A neutral Br vacancy (site 1 of 2) in Br5ClRb2W (space group I4mm, tetragonal) (36-site supercell) was studied in PBEsol (remark: doubtful: a missing or small moment may come from starting with too little spin, or none), where its mean density of states in a window of roughly ±0.4 eV centred on EF equals 0.820 states/eV per atom.
Within BEEF-vdW, WPt5Cu4 (space group P4/mmm) (remark: doubtful: it includes the strain energy of another functional's geometry) is found to have a formation enthalpy of -0.15 eV per atom.